hcp Ti, +3.6% shear strain between [0001] and [11-20]; HSE06; calculated VBM–CBM gap: 0.0 eV [observed: unstrained Ti (P63/mmc): band gap = 0 eV (a metal, no gap)]